DFT results

PET-OMat-S (machine-learned potential) gives hexagonal tungsten monocarbide (P-6m2, hexagonal) (-0.5% biaxial strain in the (0001) plane) a min. optical phonon freq. at Γ (imag. as negative) of 572.6 cm^-1.
DFT (PBEsol) predicts that Sc3AlN4 (Pmmm) (remark: doubtful: two programs disagree under PBEsol) has a min. optical phonon freq. at Γ (imag. as negative) of 114.5 cm^-1.
SevenNet-0 (machine-learned potential) gives ZnRb2SeSO6 (R-3m, rhombohedral) a min. optical phonon freq. at Γ (imag. as negative) of 38.68 cm^-1.
MACE-MPA-0+D3(BJ) (machine-learned potential) gives Ga3LuO6 (R3, rhombohedral) a min. optical phonon freq. at Γ (imag. as negative) of 132.5 cm^-1.